DFT results

near-interface N_O in an a-HfO$_2$/a-InGaZn$_4$O$_7$ stack, distance to interface 2 = 0.2 Å, in a-InGaZn$_4$O$_7$, nearest neighbors 2 × Hf, 1 × Zn | hybrid DFT (HSE06) (remark: one site in one model; the glass itself may hold the carrier; includes a wider rearrangement of the stack; not converged with the cell's size; this method missed its lab check) | thermodynamic transition level ε(+4/+3) relative to the valence band maximum of amorphous InGaZn$_4$O$_7$ 2.10 eV | CTL (+4/+3) depth below the a-InGaZn$_4$O$_7$ CBM 0.37 eV | thermodynamic transition level ε(+4/+3) relative to the valence band maximum of amorphous HfO$_2$ 2.12 eV | CTL (+4/+3) depth below the a-HfO$_2$ CBM 3.43 eV | thermodynamic transition level ε(+3/+1) relative to the valence band maximum of amorphous InGaZn$_4$O$_7$ 2.45 eV | CTL (+3/+1) depth below the a-InGaZn$_4$O$_7$ CBM 0.03 eV
interstitial O near the a-Al$_2$O$_3$/a-InGaZn$_4$O$_7$ interface, 0.7 Å into the amorphous Al2O3 from interface 1, bonded to 1 Al + 3 Zn at charge +1, bonded to 1 Al + 1 Ga + 1 Zn at charge -2 | DFT (r2SCAN) (remark: one site in one model; a metastable level in HSE06; the glass itself may hold the carrier; not converged with the cell's size; the same calculation in HSE06 missed its lab check) | thermodynamic transition level ε(-1/-2) relative to the valence band maximum of amorphous InGaZn$_4$O$_7$ 0.65 eV